Relaxed structures from a DFT study of the aqueous cleavage of the Nb-N bond of NbO(OH)2-NHNbO(OH)2 (a cluster model of the oxidised surface of a nitride of Nb) by F⁻; 3 further explicit waters

They can include metastable forms and fragments. Learned potentials proposed many of the starting structures.

An intermediate (1 F, 11 H, 1 N, 2 Nb and 9 O atoms, charge -1, singlet), relaxed in B3LYP-D4 in a continuum of water:
24
pbc="F F F"
O -0.74 -2.46 -0.255
Nb 0.829 0.122 1.891
O -1.065 0.204 2.342
O 2.285 -0.083 0.503
N 0.258 1.747 0.539
Nb -0.977 1.375 -1.331
O -1.97 0.039 -0.281
O -2.055 2.729 -1.128
O 0.628 -0.452 -1.588
F 0.609 2.281 -2.114
O 1.639 0.804 3.272
O -1.504 0.73 -3.115
O 0.772 -1.881 1.923
H 1.62 -2.352 1.924
H 2.895 0.657 0.361
H 0.211 -1.3 -1.323
H 1.088 2.259 0.23
H 1.37 -0.34 -0.937
H -1.064 -3.369 -0.332
H -1.667 -0.897 -0.271
H -0.297 2.417 1.081
H -0.995 0.019 -3.534
H -0.203 -2.411 0.579
H -1.665 0.163 1.564

The products' complex (1 F, 11 H, 1 N, 2 Nb and 9 O atoms, charge -1, singlet), relaxed in B3LYP-D4 in a continuum of water:
24
pbc="F F F"
O -1.383 0.159 0.93
Nb -0.965 1.032 -1.302
O -2.437 2.201 -0.678
O 0.488 2.051 -0.385
N -2.746 -0.406 -1.72
Nb 2.476 -1.079 1.541
O 2.967 -1.262 3.21
O 1.842 0.735 1.528
O 4.043 -0.643 0.397
F 2.794 -2.916 0.849
O 0.045 -0.65 -1.364
O 0.526 -1.627 1.25
O -0.848 1.547 -2.962
H 4.348 0.277 0.412
H 1.017 2.682 -0.896
H -3.565 0.074 -2.102
H 1.377 1.226 0.797
H -2.898 2.047 0.16
H -0.704 -0.53 1.187
H 0.227 -1.145 -0.537
H -2.501 -1.154 -2.375
H -3.049 -0.863 -0.856
H -1.384 0.818 1.639
H 0.329 -2.575 1.277

The reactants' complex (1 F, 11 H, 1 N, 2 Nb and 9 O atoms, charge -1, singlet), relaxed in B3LYP-D4 in a continuum of water:
24
pbc="F F F"
O -0.087 -2.296 -0.312
Nb -1.077 -1.093 1.246
O -0.886 -2.132 2.627
O -2.72 -1.885 0.509
N 1.026 -0.348 1.182
Nb 1.882 0.977 -0.367
O 1.759 1.731 -2.179
O 1.719 -0.867 -1.289
O 3.552 1.165 0.094
F -1.604 2.541 0.415
O -1.63 0.546 2.064
O 0.963 2.391 0.551
O -1.419 0.276 -0.747
H -1.485 1.24 -0.485
H 0.99 1.555 -2.743
H 1.634 -1.171 1.247
H 0.659 -1.78 -0.819
H -0.874 0.215 -1.545
H -0.686 -2.681 -0.97
H -1.687 1.387 1.523
H 1.144 0.141 2.075
H -0.033 2.507 0.52
H 1.877 -0.866 -2.244
H -3.018 -1.554 -0.353

A reactant or product on its own (4 H, 1 N, 1 Nb and 3 O atoms, singlet), relaxed in B3LYP-D4 in a continuum of water:
9
pbc="F F F"
N 0.034 -1.637 0.05
Nb 0.139 0.331 0.067
O 1.633 0.699 0.856
O 0.087 0.996 -1.747
O -1.383 1.046 1.018
H 0.725 -2.285 0.429
H -0.752 -2.145 -0.362
H 0.828 1.464 -2.165
H -1.311 1.532 1.855
